{"compound": "tetragonal TiAu₂", "space_group": "I4/mmm", "method": "DFT (r2SCAN)", "remark": "elastically unstable", "D_calc [g/cc]": 14.5}
{"compound": "orthorhombic RbCuH₂", "space_group": "Fddd", "method": "DFT (r2SCAN)", "D_calc [g/cc]": 3.59}
{"compound": "Rb2IrH7", "space_group": "C2/c", "method": "DFT (r2SCAN)", "D_calc [g/cc]": 4.06}
{"compound": "LaZnGaAl2", "space_group": "I-4m2", "method": "DFT (r2SCAN)", "D_calc [g/cc]": 5.33}